Simulation summary

the gas-phase reaction Mo(O)HBr3 → MoOBr2 + HBr by r²SCAN-D4//ωB97M-V (remark: not checked against measurements; the program warned about an electronic state; the products need a change of spin) -> activation enthalpy at 298 K (one step) 101.5 kJ/mol
gas-phase reaction Te(OtBu)2 + H2O → Te(OH)(OtBu) + tBuOH by r²SCAN-D4//ωB97M-V (remark: not checked against measurements; the barrier from the reactants' complex may be much higher) -> activation enthalpy at 298 K (one step, from separated reactants) 44.7 kJ/mol